PtPdGeSi [Pmn21], at the lattice parameters of PtNiGeSi
functional: r2SCAN meta-GGA
bulk resistivity at room temperature: 14.6 micro-ohm cm

LaLuO3 [P3m1], at 12 GPa
functional: PET-OMat-S (machine-learned potential)
volume per atom: 13.5 Å^3/atom

Heusler Co2FeSn
functional: SCAN
remark: doubtful: it includes the strain energy of another functional's geometry
E_form: -0.13 eV atom⁻¹

WAu5 [Cmmm]
functional: GGA-PBEsol
electronic DOS in a window of about ±0.2 eV centered on the Fermi energy: 0.811 states/eV per atom